Simulation summary

formula  space group  system  theory  lattice parameter along the a axis [Å]  mean dopant-site bond length (CN = 6) [Å]  change in average atomic volume [%]
pyrite-type lead(IV) oxide  Pa3̄, no. 205  Mg dopant on a Pb site, 12.5% Mg  r2SCAN  5.336  2.136  -1.705